Calculated properties

crystal & functional & computed bandgap [eV] \\
\hline
ilmenite-type cadmium metagermanate & DFT (r2SCAN) & 2.31 \\